Simulation summary

With rev-vdW-DF2, we obtain for atomic H on the ferromagnetic Co(0001) surface (2.1 hydrogen atoms per square nanometre, energetically most favourable site) a height of H above the clean surface's top atoms of 1.00 Å, a distance from H to the nearest Co of 1.74 Å, a Bader charge of H of -0.27 e and a change in the slab's magnetic moment of -0.2 μB.
With rev-vdW-DF2, we obtain for atomic H on the stepped Mo(321) surface (the most weakly bound atom of an adsorbed layer of 14.4 H atoms/nm² (8 per cell), with the others left on the surface, most stable site) a height of H above the clean surface's top atoms of 0.65 Å, a distance from H to the nearest Mo of 1.90 Å, a distance from H to the nearest other H of the layer of 2.62 Å and a Bader charge of H of -0.40 e.